Calculated properties

Crystal	Space group	Case	Theory	Remark	WF [eV]
Ni2AuAg	C2/m	(010) surface, 4.2 Å film	LDA	-	4.86
(11-20) hexagonal CoFe surface	P-6m2, No. 187	7.4 Å thick layer	GGA-PBEsol	doubtful	3.91